two-step (AB) thermal ALD of Mo on single-crystal Mo(321), A = MoO2I2, B = CH3OH (doses: 10 Pa for 2 s then 100 Pa for 10 s, with 5 s purges) was studied in a mean-field microkinetic model on r2SCAN+rVV10//rev-vdW-DF2 (worse than guessing on published processes) (remark: this model missed its lab check; every site acts as a step edge in the model; saturation is unsure, as dense layers rebuild the surface; no growth of Mo, with solid MoO2 favoured; that may be false, as this functional puts deposition too far uphill), where its net Mo gain per ALD cycle at a substrate temperature of 100 °C equals 0.00 atoms/nm², its net Mo gain per ALD cycle at a substrate temperature of 200 °C equals 0.00 atoms/nm² and its net Mo gain per ALD cycle at a substrate temperature of 400 °C equals 0.00 atoms/nm².
Within a mean-field microkinetic model on r2SCAN+rVV10//rev-vdW-DF2 (worse than guessing on published processes), Mo3Si-on-Mo3Si(110) thermal ALD (Si-terminated starting surface, MoI4 pulse then Si3H8 pulse) (doses: 10 Pa for 2 s then 100 Pa for 10 s, with 5 s purges) (remark: this model missed its lab check; growth from the precursor alone may be false; some by-products' volatility is assumed; self-limited growth, off the film's composition; the amount may depend on the film's assumed reach) is found to have a net Mo gain per ALD cycle at a substrate temperature of 200 °C of 14 atoms/nm² and a net Si gain per ALD cycle at a substrate temperature of 200 °C of 28 atoms/nm².